crystal & space group & case & theory & minimum phonon frequency over q-points commensurate with a small supercell at a shear strain of 28.9% (excluding acoustic modes at Γ, imaginary given as negative) [THz] \\
\hline
nickel monoaluminide & Pm-3m & in shear on (110) along [1-11], other stresses relaxed & r²SCAN & 2.75 \\